| crystal | space group | functional | mean electron mass [m_e] |
|---|---|---|---|
| ZrSi5N8 | F-43m | PBEsol | 0.50 |